DFT results

FeH2Sc2 (space group I4/mmm, #139) | r²SCAN | volume: 12.5 Å³ per atom
CaMgPt (space group Pnma, #62) | r²SCAN | spin polarisation of the current, negative for the minority spin: 0.0 % | ratio of the highest to the lowest plasma frequency: 1.09
In2TaBrF6 (space group P-3) | r²SCAN+rVV10 | formation energy: -2.62 eV per atom
cubic perovskite AgF3Zn | r²SCAN, with polar phonons by Feynman's polaron | mass of the electrons' large polaron: 1.616 mₑ
KLiS (space group P4/nmm, #129) | r²SCAN | formation energy: -1.43 eV per atom
cubic double perovskite Ba2O6ScTa | r²SCAN | electronic permittivity: 4.55 | lowest optical vibration at Γ: 112 cm⁻¹ | highest vibration at Γ, with the longitudinal shift: 812 cm⁻¹ | mean frequency of the polar vibrations: 177 cm⁻¹
Hg2Na3 (space group P4_2/mnm, #136) | r²SCAN | magnetic moment: 0.00 μB per atom
L21 Ag2ErIn | r²SCAN | density: 10.08 g/cm³ | energy above competing phases: -30 meV/atom | states at Fermi level: 0.33 per eV per atom
Al2ScY (space group Fm-3m, #225) | r²SCAN | formation energy: -0.43 eV per atom
CaLaNi2N2 (space group P-4m2) | r²SCAN | volume: 15.6 Å³ per atom
Mn2SeS (space group P-6m2) | r²SCAN | magnetic moment: 0.00 μB per atom
AsPa (space group Fm-3m, #225) | r²SCAN | lowest plasma frequency of any direction: 2.44 eV | highest plasma frequency of any direction: 2.44 eV | root-mean-square Fermi velocity: 2.58 10⁵ m/s | resistivity times mean free path: 25.1 10⁻¹⁶ Ω m² | resistivity times mean free path, along the best axis: 25.1 10⁻¹⁶ Ω m² | resistivity times mean free path, along the worst axis: 25.1 10⁻¹⁶ Ω m²